We ran HSE06 with 10% exact exchange on CaGeOsO5 (C2/c) (share: 10) and found that its E_g (HSE06, α = 10%) is 0.85 eV.
When KCrF3 (potassium chromium trifluoride) (P3121, No. 152) (share: 10) is calculated with HSE06 with 10% exact exchange, the E_g (HSE06, α = 10%) is 1.34 eV.